monoclinic hafnium oxide, substitutional La on the Hf site complexed with Cu in an interstitial position, -1 charge state, S = 1/2, symmetry close to C1 by DD-PBE0 on HSE06 geometries (remark: this charge is never the stable one) → net spin magnetization summed over all Cu sites 0.27 electrons, net spin magnetization summed over all Hf sites 0.36 electrons, net spin magnetization summed over all La sites 0.00 electrons, net spin magnetization summed over all O sites 0.37 electrons